- KAgRuF6 (P312): LC-ωPBE (remark: doubtful) theoretical largest spacing between adjacent energy levels near the Fermi level 8.535 eV
- Nb2Co7, (001)-oriented film, thickness of about 12 Å, with substitution of the outermost Co by Cu: DFT-r2SCAN (remark: doubtful) mean density of states in a window of roughly ±0.2 eV centred on EF 0.919 states/eV per atom, DOS spin polarization near EF -39.50 %, largest atomic spin magnetic moment 1.681 μB
- Ti3CN2 (P4/nmm), (100) facet, 9.0 Å thick: DFT-PBEsol WF 3.44 eV
- Ca8Mg2Rh (C2/m), (001) facet, 13.4 Å thick: r²SCAN-L WF 2.90 eV
- FrAgSnCl5F (P1): DFT-r2SCAN atomic volume 31.6 Å^3/atom
- Be2Zn3S3Se2 (R3m), neutral S vacancy (VS) (next to 3 Be and 1 Zn), vs. pure elements, 40 atoms/cell: r²SCAN+rVV10 (remark: doubtful: it includes the strain energy of another functional's geometry) formation energy 4.88 eV
- HfSc8Ge3N3 (Cm), dopant pair: middle: DFT-PBEsol (remark: doubtful: the reference from which the result counts may be unsound) energy of the pair relative to the two isolated defects 0.197 eV
- Pb6S3Se2Te (P-3m1), neutral Te antisite on the Se site (TeSe), vs. pure elements, 36 atoms/cell: PET-OMat-S (machine-learned potential) formation energy 0.44 eV
- Au4ZnCdSi2Se8 (Pm): DFT-PBEsol (remark: doubtful) electron effective mass m* 0.24 m0
- HfZr2PtTe8 (P3m1), neutral Te vacancy (VTe) (site 3 of 8), supercell of 36 atoms: optB88-vdW mean density of states in a window of roughly ±0.4 eV centred on EF 0.402 states/eV per atom
- Cs3Tl2GaO6 (C2/m): DFT-PBEsol Debye temperature (elastic) 256.5 K
- FeAs4 (C2/m), (001) facet, 4.6 Å thick: optPBE-vdW mean density of states in a window of roughly ±0.2 eV centred on EF 0.479 states/eV per atom, DOS spin polarization near EF -37.97 %, largest atomic spin magnetic moment 1.066 μB
- Mn6Sn2CN (C2/m): SevenNet-l3i5 (machine-learned potential) polycrystalline transverse sound velocity 2.917 km s⁻¹, Debye temperature (elastic) 421.7 K
- ordered SnS1.5Te0.5 (C2/m), 2D sheet, 1 ML: r²SCAN+D3(BJ)-ATM+SOC theoretical direct band gap 0.888 eV
- Ta (Im-3m), (311) facet, 4.5 Å thick: DFT (LDA) mean density of states in a window of roughly ±0.2 eV centred on EF 1.176 states/eV per atom
- Fe2Pd12ZnHg (I4/mmm): DFT-r2SCAN mean density of states in a window of roughly ±0.4 eV centred on EF 0.730 states/eV per atom, DOS spin polarization near EF -23.58 %, largest atomic spin magnetic moment 3.500 μB, ΔE_mix vs. P4/mmm FePd6Zn and P4/mmm FePd6Hg 7.640 meV per atom
- W3VS5Se3 (P3m1), neutral S vacancy (Vac_S) (site 5 of 5), vs. pure elements, 36 atoms/cell: SevenNet-l3i5 (machine-learned potential) (remark: doubtful: it includes the strain energy of another functional's geometry) formation energy 2.72 eV
- Ba2PbF6 (Immm): MGGAC electron effective mass m* 0.92 m0
- Pb3CdSeTe3 (Cm), (010) facet, 4.4 Å thick: DFT-PBEsol surface formation energy 0.23 J/m2
- YLuNb2O8 (P2), neutral O vacancy (VO) (site 4 of 4), supercell of 24 atoms: B1WC theoretical largest spacing between adjacent energy levels near the Fermi level 3.033 eV, theoretical occupied-unoccupied gap 1.666 eV
- AlAsSiS (P3m1), 2D sheet, 1 ML: HSEsol theoretical bandgap energy 2.38 eV
- LiLa2CuO2S2 (P-4m2), neutral Li vacancy (VLi), vs. pure elements, 32 atoms/cell: DFT-PBEsol formation energy 2.47 eV
- La6AgGa (I4/mmm), (100) facet, 5.3 Å thick: DFT-r2SCAN WF 2.91 eV
- Ti8CO4 (P-4m2), neutral Ti vacancy (VTi) (next to 4 O), vs. pure elements, 26 atoms/cell: PET-OMat-S (machine-learned potential) formation energy 1.16 eV